Calculated properties

orthorhombic CaAg(010) on a rhombohedral Bi<sub>2</sub>Se<sub>3</sub>(0001) substrate by r²SCAN+rVV10 with HSE06 band edges (remark: this method failed a lab check: a barrier's change between two metals on one substrate) -> Schottky barrier to the valence band 0.947 eV
hexagonal Mg(10-10) on a monoclinic TaAs<sub>2</sub>(20-1) substrate by r²SCAN+rVV10 -> work per unit area to separate the interface into two free surfaces 1.91 J/m2, shortest distance across the interface 2.52 angstrom, work function difference (Mg minus TaAs<sub>2</sub>) -1.55 eV
tetragonal FeNi(001) on a cubic MgS(100) substrate by r²SCAN+rVV10 (remark: this method failed a lab check: work of separation) -> work per unit area to separate the interface into two free surfaces 1.38 J/m2
zinc-blende cadmium sulphide in F-43m, cubic by HSE06 with spin-orbit coupling where it matters, averaged at 300 K, over all directions -> HSE06 mean hole effective mass m<sub>h</sub>* 0.97 m0; vs observed: CdS (wurtzite, zincblende): hole mass = 0.8 m_e (300 K)
monoclinic MoTe<sub>2</sub>(001) on a triclinic HfZrO<sub>4</sub>(110) [baddeleyite (110)] substrate by r²SCAN+rVV10 -> shortest distance across the interface 2.92 angstrom, interface dipole potential step ΔV -0.132 eV
tetragonal TiAl<sub>3</sub>(101) on a tetragonal NiF<sub>2</sub>(101) substrate by r²SCAN+rVV10 with HSE06 band edges (remark: this method failed a lab check: a barrier's change between two metals on one substrate) -> Schottky barrier to the conduction band 2.38 eV, Schottky barrier to the valence band 3.61 eV
cubic LuS(100) on an orthorhombic PdSe<sub>2</sub>(001) substrate by r²SCAN+rVV10 -> shortest distance across the interface 2.73 angstrom, interface dipole potential step ΔV -2.23 eV
monolayer PbI2 on Ta2Se by r²SCAN+rVV10 -> unrelaxed W<sub>sep</sub> 0.236 J/m2, vertical distance between the monolayer and the surface 3.47 angstrom, work function Φ of the contact 3.75 eV, vacuum level change (sheet-covered minus bare surface) 0.0549 eV
In<sub>0.5</sub>Ga<sub>0.5</sub>As<sub>0.125</sub>Sb<sub>0.875</sub>/In<sub>0.75</sub>Al<sub>0.25</sub>Sb heterostructure, strained to In<sub>0.5625</sub>Al<sub>0.4375</sub>Sb (001) by HSE06+SOC (remark: a layer has next to no gap) -> conduction-band edge of In<sub>0.75</sub>Al<sub>0.25</sub>Sb above that of In<sub>0.5</sub>Ga<sub>0.5</sub>As<sub>0.125</sub>Sb<sub>0.875</sub> 0.474 eV, valence-band edge of In<sub>0.5</sub>Ga<sub>0.5</sub>As<sub>0.125</sub>Sb<sub>0.875</sub> above that of In<sub>0.75</sub>Al<sub>0.25</sub>Sb 0.0858 eV, calculated band gap E<sub>g</sub> of In<sub>0.5</sub>Ga<sub>0.5</sub>As<sub>0.125</sub>Sb<sub>0.875</sub> -0.00297 eV, calculated band gap E<sub>g</sub> of In<sub>0.75</sub>Al<sub>0.25</sub>Sb 0.556 eV
bilayer with In2Se3-oct on top of BiITe by r²SCAN+rVV10 -> interfacial binding energy (E<sub>b</sub>) 12.4 meV Å⁻², vertical distance between the layers 3.53 angstrom, potential step due to the interface dipole 0.154 eV
orthorhombic Sr<sub>3</sub>Sn<sub>2</sub>O<sub>7</sub>(100)/orthorhombic BiInO<sub>3</sub>(110) stack by r²SCAN+rVV10 with HSE06 band edges -> valence-band edge of Sr<sub>3</sub>Sn<sub>2</sub>O<sub>7</sub> above that of BiInO<sub>3</sub> -0.939 eV, conduction-band edge of Sr<sub>3</sub>Sn<sub>2</sub>O<sub>7</sub> above that of BiInO<sub>3</sub> -0.648 eV
orthorhombic Nb<sub>2</sub>B<sub>3</sub>(010) on a rhombohedral RbHoS<sub>2</sub>(11-20) substrate by r²SCAN+rVV10 with HSE06 band edges (remark: this method failed a lab check: a barrier's change between two metals on one substrate; 4f levels left out) -> Schottky barrier to the conduction band 0.556 eV, Schottky barrier to the valence band 2.60 eV